Computed values

| Formula | Symmetry | Case | Method | Remark | Result |
|---|---|---|---|---|---|
| Sb3N5 | Cmcm | - | mBJ | - | theoretical band gap 1.04 eV |
| HfZrTi2Mo2N6 | Pm | ε_biax = +2% in the (001) plane, all other strains zero | PBE | - | density of states within about 0.4 eV of the Fermi level 0.370 states/eV per atom; energy relative to the unstrained cell 14.67 meV/atom; mean in-plane stress, positive in tension 10.77 GPa |
| copper magnesium tin sulfide | I-4 | +1% isotropic strain within the (001) plane | PBE | - | lattice constant a 5.564 Å; lattice constant c 11.01 Å; density 3.881 g/cm³; mean distance to the nearest neighbour 2.365 Å; shortest distance from Mg to its first shell of neighbours 2.467 Å; longest distance from Mg to its first shell of neighbours 2.467 Å |
| SbInSeTe2 | R3m | - | LDA | doubtful: it includes the strain energy of another functional's geometry | formation energy -0.24 eV/atom |
| Ga3N2P | P3m1 | -1% isotropic strain within the (0001) plane | r2SCAN | - | density of states within about 0.4 eV of the Fermi level 0.046 states/eV per atom |
| Ga2Al2AsSb3 | Pm | - | MACE-MPA-0 (machine-learned potential) | - | formation energy -0.22 eV/atom |
| BaMgTi2O6 | Pmm2 | - | PBEsol | doubtful: it includes the strain energy of another functional's geometry | formation energy -2.97 eV/atom |
| Li2MnF5 | C2/c | +2% uniaxial strain parallel to [010] | PBEsol | not the ground state | longest distance from F to its first shell of neighbours 2.226 Å; mean transverse strain -0.701 % |